Rb2AgPuCl6 [I4/m] was studied in r2SCAN+U, where its sizes of spin moments (with spin-orbit coupling, Pu) equals 4.55 μB and its net spin moment (with spin-orbit coupling) equals 4.86 μB per formula unit.

Zr₆Mn₂Au [Immm] was studied in r2SCAN, where its sizes of spin moments (with spin-orbit coupling, Zr) equals 0.31 μB and its net spin moment (with spin-orbit coupling) equals 1.98 μB per formula unit.

K₂NpPuSe₄ [P2/m] was studied in r2SCAN+rVV10, where its sizes of spin moments (with spin-orbit coupling, Np) equals 3.58 μB, its sizes of spin moments (with spin-orbit coupling, Pu) equals 4.68 μB and its net spin moment (with spin-orbit coupling) equals 8.73 μB per formula unit.

Within r2SCAN+rVV10, Cs₃Y₃PuSe₈ [R-3m] is found to have a sizes of spin moments (with spin-orbit coupling, Pu) of 3.97 μB.

Within r2SCAN+rVV10, CsPuBr2Cl6 [P-1] is found to have a sizes of spin moments (with spin-orbit coupling, Pu) of 2.94 μB and a net spin moment (with spin-orbit coupling) of 2.86 μB per formula unit.

Within r2SCAN+U, Sr₂AcCoO₅ [I4/mcm] is found to have a sizes of spin moments (with spin-orbit coupling, Co) of 2.75 μB.

Co14RhIr [P4/mmm] was studied in r2SCAN, where its sizes of spin moments (with spin-orbit coupling, Rh) equals 0.90 μB, its sizes of spin moments (with spin-orbit coupling, Ir) equals 0.78 μB and its net spin moment (with spin-orbit coupling) equals 28.15 μB per formula unit.

Mn₂RhPt [I4/mmm] was studied in r2SCAN, where its sizes of spin moments (with spin-orbit coupling, Mn) equals 3.89 μB.

CrW₂O₆ [P3] was studied in r2SCAN+U, where its sizes of spin moments (with spin-orbit coupling, Cr) equals 2.49 μB and its net spin moment (with spin-orbit coupling) equals 5.93 μB per formula unit.

Within r2SCAN+U+rVV10, TlCo2SnCl8 [R-3] is found to have a sizes of spin moments (with spin-orbit coupling, Co) of 2.52 μB and a sizes of spin moments (with spin-orbit coupling, Sn) of 0.23 μB.

Within r2SCAN+U, Cr₃B₇O₁₃I [F-43c] is found to have a sizes of spin moments (with spin-orbit coupling, Cr) of 3.15 μB.

HgMn3O7 [R-3] was studied in r2SCAN+U, where its sizes of spin moments (with spin-orbit coupling, Mn) equals 2.60 μB and its net spin moment (with spin-orbit coupling) equals 9.00 μB per formula unit.

CuICl₂ [P-1] was studied in r2SCAN+rVV10, where its sizes of spin moments (with spin-orbit coupling, Cu) equals 0.56 μB.

Within r2SCAN, Ni₅Pt [C2/m] is found to have a sizes of spin moments (with spin-orbit coupling, Pt) of 0.33 μB and a net spin moment (with spin-orbit coupling) of 4.11 μB per formula unit.

Within r2SCAN+U+rVV10, CsNpVBr₆ [P312] is found to have a sizes of spin moments (with spin-orbit coupling, Np) of 3.63 μB and a sizes of spin moments (with spin-orbit coupling, V) of 2.59 μB.

Within r2SCAN, CuMnPtS₄ [Imma] is found to have a sizes of spin moments (with spin-orbit coupling, Mn) of 3.66 μB.